DFT results

Compound & Symmetry & System & Functional & Remark & Result \\
\hline
Ni2In-type Mn$_2$Sn & - & - & revPBE & doubtful & electronic DOS in a window of about ±0.2 eV centered on the Fermi energy 0.706 states/eV per atom \\
CsKMoF6 & F-43m & +2.4% uniaxial strain along [111] & LDA & - & electronic DOS in a window of about ±0.2 eV centered on the Fermi energy 0.815 states/eV per atom; degree of spin polarisation around E$_F$ 100 %; largest single-site spin moment (m$_{max}$) 1.601 μB; elastic strain energy 0.303 meV/atom; σ$_{uniaxial}$ (tensile > 0) 0.392 GPa \\
MgCdCu$_2$O$_4$ & No. 6 & - & PBEsol & - & electronic DOS in a window of about ±0.2 eV centered on the Fermi energy 0.675 states/eV per atom; degree of spin polarisation around E$_F$ -16.06 %; largest single-site spin moment (m$_{max}$) 0.517 μB \\
ZrTe$_2$ & No. 164 & +2% biaxial strain in the (0001) plane & LDA+SOC & - & electronic DOS in a window of about ±0.2 eV centered on the Fermi energy 0.334 states/eV per atom; mean magnitude of the group velocity on the Fermi surface 4.710 10⁵ m/s \\
KYCuO$_3$ & No. 44 & - & LDA & - & electronic DOS in a window of about ±0.2 eV centered on the Fermi energy 0.159 states/eV per atom \\
InGa$_3$N$_3$Sb & No. 156 & +2% biaxial strain in the (0001) plane & rev-vdW-DF2 & - & electronic DOS in a window of about ±0.2 eV centered on the Fermi energy 0.157 states/eV per atom; elastic strain energy 10.58 meV/atom; mean in-plane stress σ$_∥$ (positive = tensile) 5.251 GPa \\
AuN2 & Fmmm & on the lattice of AuO2 & rev-vdW-DF2 & - & electronic DOS in a window of about ±0.2 eV centered on the Fermi energy 0.750 states/eV per atom; mean magnitude of the group velocity on the Fermi surface 3.199 10⁵ m/s \\
NiIr & No. 166 & on the lattice of NiCu & PBEsol & - & electronic DOS in a window of about ±0.2 eV centered on the Fermi energy 1.301 states/eV per atom; mean magnitude of the group velocity on the Fermi surface 3.757 10⁵ m/s; largest single-site spin moment (m$_{max}$) 0.000 μB \\